First-principles data

| Compound | Space group | Theory | Bulk modulus [GPa] |
|---|---|---|---|
| TiIn₃Sc₃Se₈ | R3̄m | PET-OMAD-S+D3(BJ) (machine-learned potential) | 44 |
| Ti2Au | I4/mmm | DFT-PBEsol | 150 |
| BaPdS2O6 | C2/c | MACE-MPA-0 (machine-learned potential) | 35 |
| InRu₃SiGe | I4/mmm | DFT-PBEsol | 219 |